a (100)-oriented TiSnO4 surface (I41md) was studied in r2SCAN+rVV10, where its IP equals 7.93 eV. Within r2SCAN, a (110)-oriented tetragonal perovskite PbVO3 surface is found to have an IP of 4.34 eV. Within r2SCAN+rVV10, a (010)-oriented Ga2Te3 surface (Cc) is found to have an IP of 5.09 eV. Within LDA, the (210) surface of MgB4 (Pnma) is found to have an IP of 4.56 eV. a (110)-oriented La3In5O12 surface (Ia-3d) was studied in r2SCAN, where its IP equals 5.81 eV. Within r2SCAN, a (105)-oriented Sr2Cu2ZnO2S2 surface (I4/mmm) is found to have an IP of 3.53 eV. Within r2SCAN+rVV10, the (100) surface of InAsSe (Pbam) is found to have an IP of 5.50 eV. The (013) surface of La2SnO5 (Pnma) was studied in r2SCAN, where its IP equals 5.39 eV.